First-principles data

| Compound | Symmetry | Theory | Real dielectric function ε1(633 nm) | Imaginary part of the dielectric function at 633 nm |
|---|---|---|---|---|
| MgHfPt6 | P4/mmm, No. 123 | DFT-r2SCAN | 12 | 27 |
| In7GaBi4 | C2/m, No. 12 | r²SCAN+rVV10 | -16 | 22 |
| IrPdAl2 | P4/mmm | DFT-r2SCAN | -4.3 | 7.2 |
| Zr2TaAl | P4/mmm, No. 123 | DFT-r2SCAN | 4.2 | 19 |
| Ca2NiPt4Sn3 | P-4m2, No. 115 | DFT-r2SCAN | -7.6 | 16 |
| SrNi2As2 | P4/nmm, No. 129 | DFT-r2SCAN | -4.1 | 9.1 |
| Cu2BeGeSe4 | I-42m | DFT-r2SCAN | 8.0 | 3.6 |
| ScMgCo4 | F-43m, No. 216 | DFT-r2SCAN | -12 | 20 |